{"formula": "Ag2HgSnTeSe3", "sg": "P1", "case": "(02-3) surface", "xc": "r²SCAN+rVV10", "remark": "a learned potential puts a cut that couldn't be used 0.09 J/m² lower", "semilocal ionization energy [eV]": 5.44, "E_vac − E_CBM (semilocal DFT) [eV]": 5.28}
{"formula": "triclinic BaSr3Ga8(SeO3)16", "sg": "P1", "xc": "DFT-HSE06", "formation energy from the elements [eV per atom]": -1.38}
{"formula": "(0 0 1)-oriented orthorhombic MnPd3Ge2 surface", "sg": "Pnma", "xc": "DFT-r2SCAN", "surface energy γ [J m⁻²]": 1.35}
{"formula": "Ni2SbTe", "sg": "P-6m2", "case": "(10-11) surface", "xc": "DFT-r2SCAN", "ΔE_ads(H2O) at the r²SCAN level [eV]": -0.15, "ΔE_ads(NH3) at the r²SCAN level [eV]": -0.44, "E_ads(H2O) − E_ads(NH3) (r2SCAN) [eV]": 0.294}
{"formula": "orthorhombic SrIr2B2", "sg": "Fddd", "xc": "DFT-r2SCAN", "modulus of rigidity (G) [GPa]": 73, "tensile modulus [GPa]": 193}
{"formula": "orthorhombic Ti40Ga10PN20", "sg": "Amm2", "case": "NSP calculation", "xc": "DFT-r2SCAN", "volumetric mass density [g/cm3]": 5.48, "atomisation energy per atom [eV per atom]": 5.72, "N(EF) [per eV per atom]": 0.502}
{"formula": "(0 1 0)-oriented orthorhombic Ag2SiO3 surface", "sg": "P2_12_12_1", "xc": "DFT-r2SCAN", "surface energy γ [J m⁻²]": 0.81}
{"formula": "orthorhombic Zr4V4Ni3Ru", "sg": "Amm2", "xc": "DFT-r2SCAN", "volumetric mass density [g/cm3]": 7.53, "ΔE vs. competing phases [meV atom⁻¹]": 60, "atomisation energy per atom [eV per atom]": 5.44, "N(EF) [per eV per atom]": 0.78}
{"formula": "tetragonal NpPt2Zn4", "sg": "P4_2/mnm", "xc": "DFT-r2SCAN", "remark": "the magnetic order is undecided", "magnetization M [Bohr magnetons per atom]": 0.58}
{"formula": "hexagonal Hf4GaAlC2", "sg": "P-6m2", "xc": "DFT-r2SCAN", "magnetization M [Bohr magnetons per atom]": 0.00}
{"formula": "trigonal BiCo2O6", "sg": "P-31m", "xc": "DFT-r2SCAN", "calculated energy gap [eV]": 0.00}
{"formula": "K3YF6", "sg": "P21/c", "xc": "DFT-r2SCAN", "volume per atom [A^3/atom]": 18.5}